Crystal, Symmetry, Case, Functional, Remark, me* [m0], lab value
LiICl2, P63/mmc, -, N12-SX, -, 0.56, -
orthorhombic ordered PbZnS1.5Te0.5, "Amm2, #38", -, GGA-PBEsol, doubtful: the gap is so narrow that the bands may be inverted, 0.38, -
tetragonal magnesium gallium selenide (MgGa2Se4), "P-42m, #111", -, GGA-PBEsol, -, 0.15, -
orthorhombic intermetallic Cs2PdBi2, "Cmcm, #63", -, GGA-PBEsol, -, 0.22, -
rhombohedral lithium calcium silver chloride (LiCa2AgCl6), "R3, #146", at a pressure of 1.5 GPa, LAK, -, 0.51, -
trigonal ordered Mg0.5Zn0.5S0.875Se0.125, "P3m1, #156", -, mBJ, -, 0.30, -
CO2, Pbcn, -1.5% biaxial strain in the (100) plane, r2SCAN+D3(BJ), -, 0.71, -
Mg2CdZnO4, P3m1, -, PBEsol+D4, -, 0.25, -
triclinic IBr3, "P-1, #2", at a pressure of 4 GPa, HSE06+D3, doubtful, 0.26, -
C7H6FN3O4S2, P1, -, DFT-LDA, doubtful, 6.90, -
Au2I4BrCl, Pm, -, r2SCAN meta-GGA, -, 1.59, -
C2Br6Zn, P21/c, at 2 GPa, HSE06+D3, -, 0.97, -
rhombohedral Ge6SnSe8, "R-3, #148", shear strain of +3.6% between the [1-100] and [0001] directions, r2SCAN+rVV10, -, 0.67, -
In3Sc2N5, C2/m, "+3% uniaxial strain along [001], other dimensions held", DFT-LDA, -, 0.16, -
orthorhombic perovskite BaTiO3, -, shear strain of +5.4% between the [001] and [010] directions, HISS+SOC, -, 0.72, unstrained BaTiO3 (P4mm): electron mass = 6.5 m_e
alpha-cristobalite GeO2, P41212, -, r2SCAN meta-GGA, -, 0.44, -
tetragonal sodium aluminum fluoride (Na3AlF6), "I4/mmm, #139", at a pressure of 15 GPa, DFT-LDA, -, 0.60, -
monoclinic Ca2CdO2I2, "C2/m, #12", -, GGA-PBEsol, -, 0.31, -
monoclinic C7H4BrNO, "P21, #4", -, MS1, doubtful, 5.59, -
InAlS3, P63/mmc, -2% biaxial strain in the (10-10) plane, GGA-PBEsol, -, 0.15, -
Zn2MoO4, C2/c, -1.2% uniaxial strain along [010], r2SCAN meta-GGA, doubtful, 0.53, -
orthorhombic C5H3I2N, "Fmm2, #42", at a pressure of 2 GPa, AK13, doubtful, 1.13, -
triclinic ordered KSn2Se0.5S3.5, "P1, #1", (010)-plane biaxial strain: +3%, EV93, -, 0.83, -
Ba5SrTi4O14, Amm2, -, GGA-PBEsol, -, 0.61, -
rhombohedral lithium lanthanum iron oxide (LiLa2FeO6), "R-3, #148", (11-20)-plane biaxial strain: -3%, r2SCAN+rVV10, not the ground state; doubtful, 1.36, -
C6Br4O6Ru2, C2/m, +1.2% shear strain between [100] and [010], rVV10, doubtful, 3.26, -
hexagonal SiHF3, "P63, #173", at a pressure of 8 GPa, HSE06+D3, doubtful: two programs disagree under rVV10, 2.20, -
monoclinic sodium bismuth iron oxide (Na2BiFeO4), "P2/m, #10", -, r2SCAN meta-GGA, doubtful, 2.74, -
orthorhombic SbNO, "I212121, #24", -4.5% uniaxial deformation along [001], DFT-LDA, -, 0.41, -
rhombohedral Bi2S2Se, "R3m, #160", -, r2SCAN+D3(BJ), -, 0.21, -
cubic barium hafnium lead oxide (BaHfPb2O6), "F-43m, #216", -, r2SCAN meta-GGA, -, 0.37, -
trigonal BaHfAs2O8, "P-3m1, #164", -, HSE06 hybrid DFT, -, 0.48, -